First-principles data

reaction Ru(acac)2(CO)2* → Ru(CH3C(O)CHC(CH2)O)(acac)(CO)2* + H* on Ru(0001) precovered with 1.9 acac per nm², 1.59 nm² cell, acac: acetylacetonate / harmonic transition-state theory on RPBE//rev-vdW-DF2 (remark: any barrier to entering the layer is left out; may be too fast, as any rise to the separated fragments isn't counted) / log10 γ (reaction probability per gas-phase collision with the surface, no blocking by the layer, 300 °C) -30.0
Mo(C<sub>6</sub>H<sub>6</sub>)(CO)<sub>3</sub>* → Mo(C<sub>6</sub>H<sub>6</sub>)(CO)<sub>2</sub>* + CO* on Mo(110) precovered with 11.4 O atoms/nm², slab cell with a surface area of 1.75 nm² / harmonic transition-state theory on rev-vdW-DF2 (remark: this method missed its lab check on clean surfaces' barriers; the layer has a lower arrangement that the search missed; the layer rearranges into a higher form than its reference, and a lower one may exist) / log10 γ (reaction probability per gas-phase collision with the surface, no blocking by the layer, 300 °C) 0.0